First-principles data

We ran MVS on a (010) slab of Mo₃GeSi₅ (Imm2) (19.3 Å thick film) and found that its calculated band gap is 0.00 eV.
When Cl substituting for O (next to 2 Ag) in Ba₂AgO₃ (Immm) (1 in every 15 substituted) is calculated with r2SCAN, the lattice parameter a is 3.836 angstrom, the cell length b is 4.482 angstrom, the mean dopant-site bond length (CN = 2) is 2.543 angstrom and the ΔV_atom/V_atom is 6.281 %.
When Ag₃AuSb₄Te₄ (Cm) is calculated with PBEsol, the mean Ag–neighbor distance (7 nearest neighbors) is 2.881 angstrom and the mean Au–neighbor distance (7 nearest neighbors) is 2.871 angstrom.
When Al substituting for Ge in Co₆SiGe₂ (P-62m) (1 in every 6 substituted) is calculated with r2SCAN, the DOS within ~0.4 eV of EF is 0.806 states/eV per atom, the near-EF spin polarization is -67.05 % and the maximum site-projected spin moment is 1.428 μB.
When moganite (silica) (C2/c) is calculated with PBEsol, the formation enthalpy is -2.88 eV per atom. In the lab, SiO2 (phase not stated) shows a formation enthalpy of -910.7 kJ/mol (298 K).
We ran HSE06 on the (001) surface of TlAt (Fm-3m) (7.0 Å film) and found that its average nearest-neighbor distance ⟨dNN⟩ is 3.381 angstrom, its film thickness (nucleus to nucleus) is 3.399 angstrom and its shortest interatomic contact is 3.381 angstrom.
We ran PBEsol on Li substituting for Mg (12-fold site) in Mg₂ScCu (C2/m) (1 in every 16 substituted) and found that its substitution energy E_sub is 0.27 eV.
We ran r2SCAN-L on a (10-10) slab of BaPt₂CuGa₄ (R-3m) (4.9 Å thick film) (remark: doubtful) and found that its DOS within ~0.2 eV of EF is 0.404 states/eV per atom.